PBE0-D3(BJ)/SMD//B3LYP-D4 with no outer waters predicts that the aqueous conversion of [CuI2(H2O)]⁻ (distorted trigonal planar, singlet) to [CuI2]⁻ (linear, singlet) (equation balanced using liquid H2O) (remark: not checked against measurements) has a standard ΔG at 25 °C of -11.9 kJ mol⁻¹.
PBE0-D3(BJ)/SMD//B3LYP-D4 with no outer waters gives the aqueous conversion of [Te(HO2)(OH)3] (seesaw, singlet, ligand bound by 1 O, protonated at O) to [TeO(HO2)(OH)] (trigonal pyramidal, singlet, ligand bound by 1 O, protonated at O) (balanced by liquid water; ligand, in any protonation state: peroxide) (remark: not checked against measurements) a standard ΔG at 25 °C of 2.8 kJ mol⁻¹.
r2SCAN-D4/SMD//B3LYP-D4 with no outer waters predicts that the aqueous conversion of [Zr(C3H6NO3)(OH)3(H2O)] (distorted octahedral, singlet, ligand bound by 1 amine N and 1 carboxyl O, protonated at alcohol O) to [Zr(C3H6NO3)(OH)3] (octahedral, singlet, ligand bound by 1 alcohol OH, 1 amine N and 1 carboxyl O, protonated at coordinated alcohol O) (balanced by liquid water; ligand, in any protonation state: L-serinate) (remark: not checked against measurements) has a standard ΔG at 25 °C of -0.1 kJ mol⁻¹.
ωB97M-V/SMD//B3LYP-D4 with no outer waters predicts that the aqueous conversion of [Cd(C2H4NO2)(OH)(H2O)4] (octahedral, singlet, ligand bound by 1 amine N) to [Cd(C2H4NO2)(OH)(H2O)] (tetrahedral, singlet, ligand bound by 1 amine N and 1 carboxyl O) (balanced by liquid water; ligand, in any protonation state: glycinate) (remark: not checked against measurements) has a standard ΔG at 25 °C of -27.3 kJ mol⁻¹.
PBE0-D3(BJ)/SMD//B3LYP-D4 with no outer waters gives the aqueous conversion of [CoI2(H2O)4] (octahedral, quartet) to [CoI2(H2O)3] (trigonal bipyramidal, quartet) (equation balanced using liquid H2O) (remark: not checked against measurements) a standard ΔG at 25 °C of -2.5 kJ mol⁻¹.
ωB97M-V/SMD//B3LYP-D4 with no outer waters gives the aqueous conversion of [Cr(C2HO4)(H2O)4]²⁺ (octahedral, quartet, ligand bound by 2 carboxyl O, protonated at carboxyl O) to [Cr(C2HO4)(H2O)5]²⁺ (octahedral, quartet, ligand bound by 1 carboxyl O, protonated at carboxyl O) (balanced by liquid water; ligand, in any protonation state: oxalate) (remark: not checked against measurements) a standard ΔG at 25 °C of -1.0 kJ mol⁻¹.
PBE0-D3(BJ)/SMD//B3LYP-D4 with no outer waters gives the aqueous conversion of [Pt(C3H3O4)(H2O)3]⁺ (square planar, singlet, ligand bound by 1 carboxyl O, protonated at carboxyl O) to [Pt(C3H3O4)(H2O)2]⁺ (square planar, singlet, ligand bound by 2 carboxyl O, protonated at carboxyl O) (balanced by liquid water; ligand, in any protonation state: malonate) (remark: not checked against measurements) a standard ΔG at 25 °C of 2.8 kJ mol⁻¹.
ωB97M-V/SMD//B3LYP-D4 with no outer waters predicts that the aqueous conversion of [Ta(C7H4O3)(OH)3(H2O)] (distorted octahedral, singlet, ligand bound by 1 carboxyl O and 1 phenolic O) to [Ta(C7H5O3)(OH)4(H2O)] (octahedral, singlet, ligand bound by 1 carboxyl O, protonated at phenolic O) (balanced by liquid water; ligand, in any protonation state: salicylate) (remark: not checked against measurements) has a standard ΔG at 25 °C of 18.6 kJ mol⁻¹.
ωB97M-V/SMD//B3LYP-D4 with no outer waters gives the aqueous conversion of [Ca(C6H5O2)(H2O)5]⁺ (pentagonal bipyramidal, singlet, ligand bound by 1 phenolic O and 1 phenolic OH, protonated at coordinated phenolic O) to [Ca(C6H5O2)(H2O)4]⁺ (octahedral, singlet, ligand bound by 1 phenolic O and 1 phenolic OH, protonated at coordinated phenolic O) (balanced by liquid water; ligand, in any protonation state: catecholate) (remark: not checked against measurements) a standard ΔG at 25 °C of 7.2 kJ mol⁻¹.
ωB97M-V/SMD//B3LYP-D4 with no outer waters gives the aqueous conversion of [Co(C3H4N2)2(OH)(H2O)3]⁺ (octahedral, quartet, ligand bound by 2 ring N, protonated at ring N ×2) to [Co(C3H4N2)2(OH)(H2O)2]⁺ (trigonal bipyramidal, quartet, ligand bound by 2 ring N, protonated at ring N ×2) (balanced by liquid water; ligand, in any protonation state: pyrazole) (remark: not checked against measurements) a standard ΔG at 25 °C of 1.6 kJ mol⁻¹.
ωB97M-V/SMD//B3LYP-D4 with no outer waters predicts that the aqueous conversion of [Mn(C3H2O4)(OH)(H2O)3]⁻ (trigonal bipyramidal, sextet, ligand bound by 1 carboxyl O) to [Mn(C3H2O4)(OH)(H2O)2]⁻ (trigonal bipyramidal, sextet, ligand bound by 2 carboxyl O) (balanced by liquid water; ligand, in any protonation state: malonate) (remark: not checked against measurements) has a standard ΔG at 25 °C of -18.3 kJ mol⁻¹.
r2SCAN-D4/SMD//B3LYP-D4 with no outer waters gives the aqueous conversion of [Ni(C6H18N4)(H2O)2]²⁺ (octahedral, triplet, ligand bound by 4 amine N) to [Ni(C6H18N4)]²⁺ (square planar, singlet, ligand bound by 4 amine N) (balanced by liquid water; ligand, in any protonation state: triethylenetetramine) (remark: not checked against measurements) a standard ΔG at 25 °C of 9.5 kJ mol⁻¹.
r2SCAN-D4/SMD//B3LYP-D4 with no outer waters gives the aqueous conversion of [Pb(H2PO4)2(H2O)3] (roughly square pyramidal, singlet, ligand bound by 2 phosphoryl O, protonated at phosphoryl O ×4) to [Pb(H2PO4)2(H2O)2] (seesaw, singlet, ligand bound by 2 phosphoryl O, protonated at phosphoryl O ×4) (balanced by liquid water; ligand, in any protonation state: phosphate) (remark: not checked against measurements) a standard ΔG at 25 °C of -10.1 kJ mol⁻¹.
r2SCAN-D4/SMD//B3LYP-D4 with no outer waters predicts that the aqueous conversion of [In(C6H5N3)2(H2O)4]³⁺ (octahedral, singlet, ligand bound by 2 ring N, protonated at ring N ×2) to [In(C6H5N3)2(H2O)5]³⁺ (pentagonal bipyramidal, singlet, ligand bound by 2 ring N, protonated at ring N ×2) (balanced by liquid water; ligand, in any protonation state: benzotriazole) (remark: not checked against measurements) has a standard ΔG at 25 °C of 16.7 kJ mol⁻¹.
ωB97M-V/SMD//B3LYP-D4 with no outer waters gives the aqueous conversion of [Zr(C2O4)(OH)(H2O)4]⁺ (pentagonal bipyramidal, singlet, ligand bound by 2 carboxyl O) to [Zr(C2O4)(OH)(H2O)5]⁺ (dodecahedral, singlet, ligand bound by 2 carboxyl O) (balanced by liquid water; ligand, in any protonation state: oxalate) (remark: not checked against measurements) a standard ΔG at 25 °C of 14.4 kJ mol⁻¹.
ωB97M-V/SMD//B3LYP-D4 with 12 explicit outer waters and a learned potential's vibrations gives the aqueous conversion of [Cd(C2O4)(OH)(H2O)3]⁻ (octahedral, singlet, ligand bound by 2 carboxyl O) to [Cd(C2O4)(OH)(H2O)2]⁻ (square pyramidal, singlet, ligand bound by 2 carboxyl O) (balanced by liquid water; ligand, in any protonation state: oxalate) (remark: not checked against measurements; unsure by about 10 kJ/mol) a standard ΔG at 25 °C of 17.0 kJ mol⁻¹.
PBE0-D3(BJ)/SMD//B3LYP-D4 with no outer waters gives the aqueous conversion of [Al(C2H4NO2)(H2O)4]²⁺ (octahedral, singlet, ligand bound by 1 amine N and 1 carboxyl O) to [Al(C2H5NO2)(OH)(H2O)4]²⁺ (octahedral, singlet, ligand bound by 1 carboxyl O, protonated at amine N) (balanced by liquid water; ligand, in any protonation state: glycinate) (remark: not checked against measurements) a standard ΔG at 25 °C of 2.8 kJ mol⁻¹.
ωB97M-V/SMD//B3LYP-D4 with no outer waters predicts that the aqueous conversion of [Ca(C2H5O7P2)(H2O)6]⁻ (distorted capped trigonal prismatic, singlet, ligand bound by 1 phosphoryl O, protonated at alcohol O and phosphoryl O) to [Ca(C2H5O7P2)(H2O)5]⁻ (pentagonal bipyramidal, singlet, ligand bound by 2 phosphoryl O, protonated at alcohol O and phosphoryl O) (balanced by liquid water; ligand, in any protonation state: 1-hydroxyethane-1,1-diphosphonate) (remark: not checked against measurements) has a standard ΔG at 25 °C of -4.5 kJ mol⁻¹.